DFT results

r2SCAN+rVV10 gives C13H21Cl2Ir [P-1] an average Bader volume per Ir atom of 16.8 Å³, an average Bader volume per C atom of 8.8 Å³, an average Bader volume per H atom of 6.5 Å³ and an average Bader volume per Cl atom of 29.7 Å³.
r2SCAN predicts that La5Ni2In4 [Pbam] has an average volume per atom of 26.8 Å3/atom.
r2SCAN predicts that NbPd15Sn4 [P4/mmm] has a Nb 4d electron count per atom (filled states) of 3.9, an occupied Nb 4d band centre relative to EF of -3.63 eV, a Pd 4d electron count per atom (filled states) of 9.3, an occupied Pd 4d band centre relative to EF of -3.25 eV, a Sn 5s electron count per atom (filled states) of 1.4 and an occupied Sn 5s band centre relative to EF of -7.94 eV.
r2SCAN+U gives Cu2TaF8 [P-3m1] a partial DOS of Cu 3d states at EF per eV and Cu atom of 0.65, a partial DOS of Ta 5d states at EF per eV and Ta atom of 0.026 and a partial DOS of F 2p states at EF per eV and F atom of 0.022.
r2SCAN predicts that NbMoRhIr [Pmmm] has an imaginary part of the interband dielectric function at 3 eV of 29 and an imaginary part of the interband dielectric function at 5 eV of 14.
r2SCAN predicts that PrCoGa [Pnma] has a magnitude of e²qQ/h at the Ga site of 17.5 MHz and a frequency of the uppermost Ga NQR line of 9.63 MHz.
r2SCAN predicts that Rh3Pd2 [R-3m] has an EFG tensor eigenvalue Vzz for Pd of 1.72 ×10²¹ V/m², an electric field gradient asymmetry η at the palladium nucleus of 0.00, a magnitude of e²qQ/h at the Pd site of 27.5 MHz and a frequency of the uppermost Pd NQR line of 8.24 MHz.
r2SCAN predicts that Mg2InAl [P4/mmm] has a N(EF) of 0.36 per eV per atom.
r2SCAN+rVV10 predicts that C6H6BrFeNO3S2 [P21/c] has a N 2p electron count per atom (filled states) of 2.8, a nitrogen 2p band centre (filled states only, valence band top at zero) of -5.03 eV, a H 1s electron count per atom (filled states) of 0.6, a hydrogen 1s band centre (filled states only, valence band top at zero) of -5.30 eV, a Fe 3d electron count per atom (filled states) of 6.8 and an iron 3d band centre (filled states only, valence band top at zero) of -2.22 eV.
r2SCAN+rVV10 predicts that BaLaCuTe2Se [Cmcm] has a density of states effective mass for electrons of 0.57 m₀, an effective density of states at the conduction band edge at 300 K of 1.1e+19 per cm³, a CB1–CB2 separation of 0.45 eV, a hole effective mass of 0.78 m₀, a mh* (DOS) of 0.91 m₀ and an effective DOS Nv (T = 300 K) of 2.2e+19 per cm³.
r2SCAN+rVV10 gives SrGe2S5 [Fd-3m] a Ge 4s electron count per atom (filled states) of 1.2, a germanium 4s band centre (filled states only, valence band top at zero) of -10.05 eV, a Ge 4p electron count per atom (filled states) of 2.2, a S 3p electron count per atom (filled states) of 4.7 and a sulfur 3p band centre (filled states only, valence band top at zero) of -2.02 eV.
r2SCAN gives SrGd2PtO5 [P4/mbm] an EFG tensor eigenvalue Vzz for Sr of -2.05 ×10²¹ V/m², an electric field gradient asymmetry η at the strontium nucleus of 0.00, a magnitude of e²qQ/h at the Sr site of 15.2 MHz, a frequency of the uppermost Sr NQR line of 2.53 MHz, an EFG tensor eigenvalue Vzz for Gd of 8.74 ×10²¹ V/m² and an electric field gradient asymmetry η at the gadolinium nucleus of 0.42.